{"compound": "TaSiC₂", "space_group": "No. 186", "method": "BEEF-vdW", "volume [Å³ per atom]": 12.4}
{"compound": "BaSr₃Ga₄In₄", "space_group": "No. 6", "method": "PET-OMat-S (machine-learned potential)", "bulk modulus [GPa]": 34}